Simulation summary

[r²SCAN] strontium tin oxide (Sr₆Sn₂O) (space group P2₁/c, monoclinic), neutral O vacancy, 36-atom supercell, elemental reference states: ΔEf = 6.51 eV